[r2SCAN on r2SCAN+rVV10 geometries] (111)-oriented TiN with one NH on every N site of the next growth layer, surface Ti atom (bonded to 3 N, and to 2 F of the adsorbate; 1.0 Å above the adsorbate-free surface's top heavy atom) beside reacted XeF2 (split into Xe (with no bond to the surface) and 2 × F (on Ti)), adsorbed at an areal density of 1.08/nm² (remark: an idealized termination; other products may be lower): Bader charge of Ti (ground state) = 2.24 e, Bader charge of Ti (with the core hole, counting its charge) = 1.92 e